First-principles data

PBEsol on r²SCAN geometries gives vacancy-mediated migration of Pd in trimolybdenum silicide (Pm-3n) (substitutional on the Mo site, paired with V_Mo) (remark: not checked against measurements) a solute–vacancy binding energy (positive = attractive) of 1.15 eV.